DFT results

r²SCAN gives Ca2InPN4 [Pmn21, #31] a crystallographic density Dx of 4.09 g/cc, a signed distance to the hull of all other phases (positive above) of 158 meV/atom and a cohesive energy per atom of 4.50 eV per atom.
r2SCAN+rVV10 predicts that Li2Co3NbO8 [R-3m, #166] has a bulk modulus K of 155 GPa.
HSE gives BiTeS [C2/m, #12] a computed smallest direct band-gap energy Eg,dir of 0.91 eV and a computed Eg^SOC of 0.00 eV.
r2SCAN+rVV10 gives Y2Zn15Ga2 [R-3m, #166] an elongation ratio of the Wulff shape of 1.09, a Wulff shape flatness of 1, a largest {hkl} Wulff area fraction of 26 %, an average surface energy of the equilibrium crystal shape of 1.36 J m⁻², a formation energy of a 5 nm nanoparticle of -0.119 eV per atom and a Wadell sphericity of the Wulff polyhedron of 0.97.